First-principles data

compound  case  functional  remark  reactive chemisorption energy, gas-phase reference (negative = exothermic) [eV]
adsorbed SiCl2 on alpha-cristobalite SiO2(101), 4.9 single SiOH/nm²  coverage 0.61 per nm², reacted: SiOHCl2 (with OH from the surface, on Si)  rev-vdW-DF2//r2SCAN+rVV10  the same calculation in r2SCAN+rVV10 missed its lab check; other products may be lower  -1.60
Ti(OMe)4 adsorbed on Si(100)-(2×1), with one Cl on each dimer atom  coverage 0.85 per nm², reacted: TiC4H12O4Cl (with Cl from the surface, on Si)  HSE06-D3//r2SCAN+rVV10  not checked against measurements; counts from the monomer, though the vapour can be largely dimers; other products may be lower  -0.81